First-principles data

We ran PBEsol+SOC on ScFeSi (space group I4/mmm) and found that its density of states within about 0.2 eV of the Fermi level is 0.570 states/eV per atom.

When a (100)-oriented slab of W2Pt4Ni3 (ca. 8 Å thick, in the ordered crystal's own setting, outermost Ni sites occupied by Cu) is calculated with HSE03, the density of states within about 0.2 eV of the Fermi level is 0.442 states/eV per atom.

When monoclinic ZnInGa (001) (space group C2/m, monoclinic) (17.9 Å thick film) is calculated with rev-vdW-DF2, the density of states within about 0.2 eV of the Fermi level is 0.375 states/eV per atom.

When trigonal In6N3PAs2 (10-10) (space group P31m, trigonal) (17.3 Å thick film) is calculated with r2SCAN+D4, the density of states within about 0.2 eV of the Fermi level is 0.045 states/eV per atom.

We ran optB88-vdW on the (100) surface of Zr2Rh2In (space group P4/mbm) (11.2 Å film) and found that its density of states within about 0.2 eV of the Fermi level is 0.582 states/eV per atom.

We ran DFT-HSE06 on monoclinic Au6In3Sb2 (001) (space group P2_1/c, monoclinic) (4.9 Å thick film) (remark: doubtful: the cells may differ in a second way, such as a distortion that only some of them made, so their differences needn't come from the stated change) and found that its density of states within about 0.2 eV of the Fermi level is 0.192 states/eV per atom.

We ran r2SCAN+D3(BJ)-ATM on hexagonal ScZrSnC (space group P-6m2, hexagonal) and found that its density of states within about 0.2 eV of the Fermi level is 0.328 states/eV per atom.

We ran DFT-r2SCAN on monoclinic Li2HgHF6 (100) (space group C2/m, monoclinic) (5.6 Å thick film) and found that its density of states within about 0.2 eV of the Fermi level is 0.396 states/eV per atom.

When cubic HfAu2Zn (110) (space group Fm-3m, cubic) (6.9 Å thick film) is calculated with r2SCAN+SOC, the density of states within about 0.2 eV of the Fermi level is 0.579 states/eV per atom.

We ran DFT-HSE06 on tetragonal BaZn2Si2 (100) (space group I4/mmm, tetragonal) (6.7 Å thick film) and found that its density of states within about 0.2 eV of the Fermi level is 0.249 states/eV per atom.

When HfPtPd2 (space group Cmcm) is calculated with r2SCAN+SOC, the density of states within about 0.2 eV of the Fermi level is 0.248 states/eV per atom.

We ran HSEsol on the (100) surface of Mg5Zn4 (space group I4/mmm) (4.4 Å film) and found that its density of states within about 0.2 eV of the Fermi level is 0.419 states/eV per atom.

We ran DFT-r2SCAN on a (010) film of Sc2NiAs (about 9 Å thick (on the ordered crystal's own axes), with Au for the outermost Ni) and found that its density of states within about 0.2 eV of the Fermi level is 0.433 states/eV per atom, its spin polarisation near the Fermi level is 24.70 % and its largest spin moment on one atom is 0.268 μB.

We ran HSE12s on tetragonal HfPdCuSi2 (space group I-4m2, tetragonal) and found that its density of states within about 0.2 eV of the Fermi level is 0.203 states/eV per atom.

We ran SOGGA on hexagonal Ca3RhIn3Ge2 (10-10) (space group P-62m, hexagonal) (19.0 Å thick film) and found that its density of states within about 0.2 eV of the Fermi level is 0.654 states/eV per atom.

When hexagonal Au3Ag3Al2 (10-10) (space group P-62m, hexagonal) (12.5 Å thick film) is calculated with DFT (LDA), the density of states within about 0.2 eV of the Fermi level is 0.291 states/eV per atom.

When monoclinic Au8Zn2Sn (100) (space group C2/m, monoclinic) (21.2 Å thick film) is calculated with DFT-r2SCAN, the density of states within about 0.2 eV of the Fermi level is 0.266 states/eV per atom.

We ran WC on CsCl-type LuCd (space group Pm-3m) and found that its density of states within about 0.2 eV of the Fermi level is 0.798 states/eV per atom and its mean Fermi velocity is 4.694 10⁵ m/s.

When tetragonal Pt8Pd (110) (space group I4/mmm, tetragonal) (11.7 Å thick film) is calculated with DFT-HSE06, the density of states within about 0.2 eV of the Fermi level is 1.239 states/eV per atom.

When tetragonal Ta2NbWC4 (110) (space group P4mm, tetragonal) (6.6 Å thick film) is calculated with DFT-PBEsol, the density of states within about 0.2 eV of the Fermi level is 0.427 states/eV per atom.

When tetragonal FePt2 (space group I4/mmm, tetragonal) is calculated with HSE12s, the density of states within about 0.2 eV of the Fermi level is 0.427 states/eV per atom, the spin polarisation near the Fermi level is -40.70 % and the largest spin moment on one atom is 3.719 μB.

When orthorhombic SrBiAs (001) (space group Cmcm, orthorhombic) (8.7 Å thick film) is calculated with DFT-r2SCAN (remark: doubtful: the cells may differ in a second way, such as a distortion that only some of them made, so their differences needn't come from the stated change), the density of states within about 0.2 eV of the Fermi level is 0.358 states/eV per atom.

When hexagonal ScIrSn (space group P-62m, hexagonal) is calculated with DFT-HSE06, the density of states within about 0.2 eV of the Fermi level is 0.394 states/eV per atom.

We ran DFT-PBEsol on tetragonal Pt4Ni5 (100) (space group I4/mmm, tetragonal) (11.7 Å thick film) and found that its density of states within about 0.2 eV of the Fermi level is 1.662 states/eV per atom, its spin polarisation near the Fermi level is -57.45 % and its largest spin moment on one atom is 0.856 μB.